Calculated properties

At the r²SCAN+rVV10 level, FE ZrO2(001) (Pca2_1) between Si-terminated WSi2(001) plates with no voltage across them (8 cation planes thick, tetragonal WSi2 strained to fit the film, abrupt single-domain model, polarization counted from cubic fluorite, polarized from bottom to top, with one O moved from the film's outermost layer into the electrode at the bottom interface, one per 53 Å², neutral cell, planes counted from the interface that the polarization points away from) (remark: not checked against measurements) shows an avg. cation Bader charge, cation plane no. 1 of 2.52 e, an avg. cation Bader charge, cation plane no. 2 of 2.68 e, an avg. cation Bader charge, cation plane no. 3 of 2.68 e, an avg. cation Bader charge, cation plane no. 4 of 2.68 e, an avg. cation Bader charge, cation plane no. 5 of 2.68 e and an avg. cation Bader charge, cation plane no. 6 of 2.68 e.

According to transition-state theory with Eckart tunneling on ωB97M-V//ωB97X-D3(BJ), the gas-phase abstraction Pt(CH3)2(cod) + NH2 → Pt(CH2)(CH3)(cod) + NH3 (cod: 1,5-cyclooctadiene) (remark: not checked against measurements) has a base-10 logarithm of the high-pressure-limit probability of reaction per collision at 100 °C of -6.4, a base-10 logarithm of the high-pressure-limit probability of reaction per collision at 200 °C of -6.1, a base-10 logarithm of the high-pressure-limit probability of reaction per collision at 300 °C of -5.8 and a base-10 logarithm of the high-pressure-limit probability of reaction per collision at 400 °C of -5.5.

According to DFT (r2SCAN), interstitial Si near the interface of SiO2 on Si(001) (model 3) (4.2 Å into the amorphous SiO2 from interface 1, bonded to 4 O at charge +2, bonded to 3 O + 1 Si at charge 0, Fermi level at the VBM of Si, against Si) (remark: one site in one model; the defect moves or rebonds away from this site; not checked against measurements) has an E_form(q = +2) of 4.30 eV, an E_form(q = +1) of 3.19 eV and an E_form(q = 0) of 3.10 eV.

At the r²SCAN on r²SCAN+rVV10 geometries level, a surface Al atom (bonded to F and 4 O, and to Cl of the adsorbate; 1.9 Å below the adsorbate-free surface's top heavy atom) beside intact adsorbed Cl2 on amorphous Al2O3 with a surface fluorine density of 7.2 nm⁻² (coverage 0.90 per nm²) (remark: one small patch, and a learned potential made the glass; the surface is metastable, as it has a lower form) shows a ground-state q_Bader(Al) of 2.52 e and a final-state partial charge on Al from Bader analysis, including the charge of the core hole of 2.92 e.

According to transition-state theory with Eckart tunneling on PW6B95-D3(BJ)//ωB97X-D3(BJ), the gas-phase oxidative-addition pathway from NiCl2 + CH3CH2I to Ni(C2H5)Cl2I (remark: the same calculation in ωB97M-V missed its lab check on rates; may be far slower at low pressure; backside and radical paths weren't searched) has a log10 of the bimolecular rate constant in cm³/(molecule·s) at 100 °C (high-pressure limit) of -26.5, a log10 of the bimolecular rate constant in cm³/(molecule·s) at 200 °C (high-pressure limit) of -23.7, a log10 of the bimolecular rate constant in cm³/(molecule·s) at 300 °C (high-pressure limit) of -21.9 and a log10 of the bimolecular rate constant in cm³/(molecule·s) at 400 °C (high-pressure limit) of -20.6.

According to r²SCAN+rVV10, the reaction O-Al(OMe)2* + H2O → O-Al(OH)(OMe)* + MeOH (co-reactant's ligand exchange; following O-H* + Al(OMe)3 → O-Al(OMe)2* + MeOH; the grafted Al is bonded to one O and one OH of the surface) on α-cristobalite SiO2(101) with 4.9 single silanols per nm² (1.63 nm² cell) has a slab HOMO energy vs. vacuum before reaction of -6.52 eV, a position of the initial slab's lowest empty electronic state relative to E_vac of -1.57 eV and a change in outward electric dipole moment per cell on forming the activated complex from the unreacted surface of 0.26 e Å.

According to rev-vdW-DF2, the reaction Co(EtCp)2* → Co(cyclo[C(CHCH3)CHCHCHCH])(EtCp)* + H* on Co/Si-terminated CoSi2(110) has a C–H distance in the transition state, breaking bond of 1.57 Å, an abs(ν_imag) at the TS, rigid slab of 827 cm-1, a net Bader charge on the adsorbate in the activated complex of 0.18 e and a ΔZPE‡ (forward) of -0.15 eV.

At the PBEsol on r²SCAN geometries level, Ge on Ta's site in amorphous Ta50C25N25 (mean over sites) (remark: not checked against measurements; a learned potential made the glass; only 2 sites gave a value; sites were chosen for an easy hop of the host's atom) shows a binding energy to a neighboring Ta vacancy (positive = attractive) of -0.39 eV, a hopping barrier to a neighbouring vacant Ta site of 0.10 eV and a ΔEa vs Ta self-diffusion, vacancy hop (barrier difference − binding) of -0.49 eV.

At the PBEsol at r²SCAN's lattice level, a Ti–O defect pair (Ti_{Hf}–O_{i}) in ferroelectric orthorhombic HfO2 (charge +2, at a 3-fold site of O, C1 symmetry, local vibrational mode: the highest of 2, mainly a stretch of O-O) (remark: its lab check passed, but had no case like this) shows a harmonic frequency of 911 cm-1.

According to RPBE//rev-vdW-DF2, the reaction NiCp(NO)* → Ni(NO)* + (Cp)* on Ni/Si-terminated NiSi(111) precovered with 5.2 Cl per nm² (1.16 nm² cell) (remark: the layer rearranges into a higher form than its reference, and a lower one may exist; the saddle has no imaginary mode on a rigid slab; the surface itself rearranges; the search may have missed a lower arrangement of the layer; a lower path may have been missed; DFT didn't follow the whole path; the reactant is unbound in this method, so this means little) has a forward barrier Ea,fwd, referenced to the adsorbed reactant of 2.04 eV.

At the r²SCAN+rVV10 + transition-state theory with a kT/h prefactor level, a Ge dangling bond (backed by two Ge and one Si) near the interface of SiO2 on relaxed Si0.25Ge0.75(001) (0.5 Å into the Si0.25Ge0.75 from interface 2, total charge 0, reaction: Ge• + NH3 → Ge-NH2 + H) (remark: one path at one site in one model; the bonds that change differ from those named; the released atom ends up bonded, not free; not checked against measurements) shows a log10(k_rev/s⁻¹) with zero-point energy correction at 125 °C of 8.9 and a log10(k_rev/s⁻¹) with zero-point energy correction at 400 °C of 10.8.

At the harmonic transition-state theory on RPBE//rev-vdW-DF2 level, the reaction Ru(C6H6)(chd)* → Ru(cyclo[CCHCHCHCHCH])(chd)* + H* on Al-terminated RuAl(100) precovered with 6.2 CH3 per nm² (1.61 nm² cell, chd: 1,3-cyclohexadiene) (remark: the barrier may be too high, as the path starts above the reactants' lowest state; may be too fast, as any rise to the separated fragments isn't counted) shows a log10 of the reactive uptake coefficient at 300 °C, excluding site blocking by the layer of -40.5.

At the DFT (LDA) level, a bilayer of GaSe-type GaInS2 (S-Ga-In-S from the bottom) on SnS2 midway between AbC AccA and AbC BaaB stacking (sites lettered from the bottom, anions in capitals, strained to a common lattice) (remark: not checked against measurements) shows an energy relative to AbC AccA stacking of 19.25 meV per unit cell, a perpendicular distance between facing atomic planes of neighbouring layers of 3.033 Å and an electrostatic potential difference (vacuum above minus vacuum below) of -350.1 mV.

According to G0W0@ωB97X-D3(BJ)//ωB97X-D3(BJ), gaseous LaMeCl2 (name: dichloro(methyl)lanthanum) (remark: not checked against measurements) has a binding energy of the occupied level numbered 1 from the HOMO, degenerate sets counted once of 9.1 eV, a binding energy of the occupied level numbered 2 from the HOMO, degenerate sets counted once of 11.1 eV, a binding energy of the occupied level numbered 3 from the HOMO, degenerate sets counted once of 11.3 eV, a binding energy of the occupied level numbered 4 from the HOMO, degenerate sets counted once of 11.5 eV, a binding energy of the occupied level numbered 5 from the HOMO, degenerate sets counted once of 11.9 eV and a binding energy of the occupied level numbered 6 from the HOMO, degenerate sets counted once of 13.5 eV.

According to r²SCAN with a full core hole, an O atom (neighbours Zn at 1.92 Å (which has 4 O), Zn at 1.98 Å (4 O), Zn at 2.01 Å (4 O), In at 2.25 Å (5 O)) in amorphous In-Zn oxide (In:Zn = 1:5) (defect-free, quenched sample 1, 1 eV broadening, energy scale calibrated to ZnO's measured peak) (remark: such values missed their lab check; a learned potential made the glass) has a rising-edge energy at 0.25 Mb in the O K-edge absorption spectrum of 531.81 eV, a center of gravity of the O K-edge absorption from 528 to 548 eV of 538.40 eV, an energy of the 1st of 2 peaks in the oxygen K-edge X-ray absorption spectrum of 534.9 eV and an O K-edge photoabsorption peak location (no. 2 of 2) of 537.1 eV.

According to r²SCAN+rVV10, a C atom (bonded to O and 2 C, and to Ge of the surface) of intact adsorbed acetylacetone (enol) on (100)-oriented Si0.5Ge0.5 with a bare surface (tilted dimers, p(2×2) superstructure) (coverage 0.82 per nm²) (remark: one random arrangement of the alloy) has a bond length d(C-O) of 1.43 Å, a d_min(C–C) of 1.49 Å, a maximum bond distance r_max(C–C) of 1.51 Å, a bond length between adsorbate C and surface Ge of 2.04 Å and a z coordinate relative to the highest non-hydrogen atom of the slab without adsorbate of 1.5 Å.

According to DFT (r2SCAN), Hf on Si's site at the 90° Shockley partial in Si [Fd-3m] (Burgers vector 1/6⟨112⟩, line along ⟨110⟩, glide plane (111), core structure: glide set, with the single-period reconstruction, one defect per 15.4 Å of line) has a d_min(Hf–X) in bulk, X = any neighboring atom, charge state 0 of 2.58 Å, a Lowdin charge of Hf, bulk defect in charge state 0 of 0.87 e and a relaxation volume Ω_rel in the bulk for charge state 0 of 14.7 Å^3.

According to HSE06 on r²SCAN geometries, an O atom (bonded to 1 Ga and 2 Zn; 3.31 Å from the defect) at an O vacancy (charge +2; the missing O was bonded to 1 Ga and 3 Zn; nearest metals Zn at 2.0 Å, Zn at 2.0 Å, Ga at 2.2 Å, Zn at 2.8 Å and Ga at 3.0 Å) in In-Ga-Zn oxide (amorphous, 1:3:6 metal atomic ratio) (remark: such values missed their lab check; a learned potential made the glass; includes a lasting rearrangement of the glass; the sign means little, as η is near 1) has an electric quadrupole coupling constant C_Q of the O-17 nucleus of 4.77 MHz.

According to a mean-field microkinetic model on optB88-vdW//rev-vdW-DF2 (worse than guessing on published processes), thermal ALD of Ti5Si3 from sequential [Ti(CH3CH(CH3)O)4] and then SiH4 pulses on mixed Si/Ti-terminated Ti5Si3(0001) (doses: 10 Pa for 2 s then 100 Pa for 10 s, with 5 s purges) (remark: this model missed its lab check; the model has no sink for the precursor's carbon, so any that stays limits growth; no growth of Ti5Si3, with solid SiO2 favoured; that may be false, as this functional puts deposition too far uphill; not yet steady) has a net number of Si atoms deposited per unit area per cycle at 200 °C of 0.062 atoms/nm² and a net number of Ti atoms deposited per unit area per cycle at 200 °C of 0.00 atoms/nm².

At the ωB97M-V//ωB97X-D3(BJ) level, gaseous Ir(CH3CH(CH3)O)Cl2 shows a 2S + 1 of the lowest-energy spin state of 1.

According to LAK on r²SCAN geometries, an O atom (bonded to 2 In and 1 Ga; 3.37 Å from the defect) at interstitial H (charge +1; as a hydroxyl; nearest metals Ga at 2.4 Å, Ga at 2.4 Å, In at 2.8 Å, In at 2.9 Å and Ga at 3.0 Å) in a-In-Ga-O (cation ratio In:Ga = 1:1) (remark: such values missed their lab check; a learned potential made the glass; includes a lasting rearrangement of the glass) has an electric quadrupole coupling constant C_Q of the O-17 nucleus of 3.92 MHz.

At the HSE06 ΔSCF on r²SCAN+rVV10 geometries level, an O atom (bonded to H and C, and to Ti of the surface; donating an H bond to Cl) of intact adsorbed MeOH on chlorinated rutile TiO2(110), with 2.6 terminal Cl and 2.6 bridging Cl per nm² (coverage 0.87 per nm²) (remark: not checked against measurements) shows an O 1s CLS (ref. O bonded to H and C in MeOH gas) of 0.32 eV.

At the LAK on r²SCAN+rVV10 geometries level, iodine-doped 2H-MoTe2 (P63/mmc) at a doping level of 2.6×10²⁰ atoms/cm³ (1% Te-site substitution) (bulk layered crystal, periodic array of neutral dopants, at the undoped r2SCAN+rVV10 lattice, no spin-orbit coupling) (remark: the same calculation in HSE06 missed its lab check) shows a calculated doping-induced band gap change between the host-like band edges of -0.014 eV.

At the transition-state theory on HSE06-D3(BJ)//r²SCAN+rVV10 level, the reaction N-SiCl3* + NH2 → N-SiCl2(NH2)* + Cl (ligand's substitution by a radical; following N-H* + SiCl4 → N-SiCl3* + HCl; the grafted Si is bonded to one NH of the surface) on β-Si3N4(0001) with 6.0 NH2 and 6.0 NH per nm² (1.50 nm² cell) (remark: not checked against measurements; its electronic state is in doubt) shows a log₁₀ of the rate of crossing the barrier from the gas, per free site, in s⁻¹, at p = 1 Torr and T = 100 °C of -0.2, a log₁₀ of the rate of crossing the barrier from the gas, per free site, in s⁻¹, at p = 1 Torr and T = 200 °C of 0.2, a log₁₀ of the rate of crossing the barrier from the gas, per free site, in s⁻¹, at p = 1 Torr and T = 300 °C of 0.6, a log₁₀ of the rate of crossing the barrier from the gas, per free site, in s⁻¹, at p = 1 Torr and T = 400 °C of 0.9, a log10 of the rate constant in s⁻¹ from the start of the path at 100 °C of 5.8 and a log10 of the rate constant in s⁻¹ from the start of the path at 200 °C of 7.0.

According to DD-PBE0, oxygen interstitial in a-In2O3 (at a site where it rests at charge 0 as a peroxide ion, with O bonded to In at 2.16 Å, In at 2.22 Å, and O bonded to In at 2.11 Å, In at 2.33 Å, In at 2.53 Å) (remark: a learned potential made the glass; not checked against measurements, and a related check on crystals missed; one site in one model) has a trap depth Ec − Et (2-/0) of 0.96 eV and a trap level Et − Ev (2-/0) of 1.70 eV.

At the hybrid DFT (HSE06) level, a Sr–vacancy defect pair (Sr_{La}–V_{O}) in hexagonal La2O3 [P-3m1] (charge 0, spin 1/2, on the O site with 6 La at a mean 2.73 Å, about Cs symmetry, nucleus: La with 7 O at 2.35 to 2.73 Å, 3.82 Å from the atom with the most spin, mean of 2 alike) (remark: the isotropic part lacks core polarization) shows an isotropic hyperfine constant a_iso of ¹³⁹La of 11.0 MHz and a b(¹³⁹La) (A∥ = a_iso + 2b) of 0.19 MHz.

At the hybrid DFT (HSE06) level, hydrogen at an interstitial site near the interface of nitrided SiO2 with the polar basal faces of 4H-SiC (4.7 Å into the 4H-SiC from interface 2, the C face, (000-1), of 4H-SiC against nitrided SiO2, bonded to 1 C at charge +1, bonded to 4 Si at charge -1) (remark: one site in one model; shallow levels aren't counted; its depth differs with its charge) shows a stable charge state at the VBM of 4H-SiC of 1 e and a stable charge state at the CBM of 4H-SiC of -1 e.

At the binary-encounter-Bethe (BEB) theory on G0W0 levels//ωB97X-D3(BJ) level, gaseous Zr(OMe)4(OMe2) (name: (dimethyl ether)tetramethoxozirconium) (remark: not checked against measurements) shows a peak electron-impact TICS of 33.2 Å² and an electron energy E_max at peak ionization cross section of 80 eV.

At the r²SCAN with HSE06 band edges level, interstitial O in InAl3P4 [P-43m] (an ordered alloy) (remark: a lower state may be missing; a further charge may be stable) shows a maximum stable charge state of 0.00 e and a minimum stable charge state of -2 e.

According to LAK on r²SCAN geometries, an O atom (bonded to 3 Ga; 2.36 Å from the defect) at an O vacancy holding one H (charge -1; as H on metal; the missing O was bonded to 1 In, 2 Ga and 1 Zn; nearest metals Zn at 1.6 Å, Ga at 2.0 Å, Ga at 2.1 Å, In at 2.5 Å and Ga at 2.9 Å) in In-Ga-Zn oxide (amorphous, 2:3:1 metal atomic ratio) (remark: such values missed their lab check; a learned potential made the glass; it may ionize in a larger cell; metals trap two of the electrons, and in HSE06 such forms are almost never as stable as charge +1) has an electric quadrupole coupling constant C_Q of the O-17 nucleus of 4.27 MHz.

According to DFT (r2SCAN), an In atom (neighbours O at 2.07, 2.07, 2.16, 2.18 and 2.26 Å; nearest metal Ga at 2.89 Å; 5.34 Å from the defect) at an O vacancy holding one H (charge 0; as H on metal; the missing O was bonded to 2 Ga and 1 Zn; nearest metals Ga at 2.0 Å, Zn at 2.0 Å, Ga at 2.1 Å, Ga at 3.4 Å and Zn at 3.9 Å) in In-Ga-Zn oxide (amorphous, 1:3:2 metal atomic ratio) (remark: a learned potential made the glass; this form is never the stable one in HSE06) has a s-channel spin population in the atom's projector augmented-wave sphere of 0.003 electrons, a p-orbital spin population in the atom's PAW sphere of 0.000 electrons and a spin-up minus spin-down d occupation in the atom's PAW sphere of 0.000 electrons.

According to BEEF-vdW on rev-vdW-DF2 geometries, an ordered monolayer of the phosphonic acid C18H39O3P (R-PO(OH)2 → RPO3H* + ½ H2, R = octadecyl) on bare (100) surface of ZrN (3.82 molecules per nm², 2 per cell) (remark: this kind of calculation missed its lab check; such changes were mostly too negative) has a coating-induced work function change of 0.32 eV.